| Compound | Space group | Method | Calculated energy gap [eV] |
|---|---|---|---|
| double perovskite TiMgLa<sub>2</sub>O<sub>6</sub> | - | HSE06 hybrid DFT | 4.95 |
| Na2MgBr4 | Pbam | HSE06 hybrid DFT | 5.17 |